Calculated properties

## C7H10O5 [P21], at 2 GPa
DD-RSH-CAM results
calculated bandgap energy: 9.30 eV

## ZrCa₂S₂Se₂ [I4/mmm, #139], pressurized to 1 GPa
SCAN results
calculated bandgap energy: 0.15 eV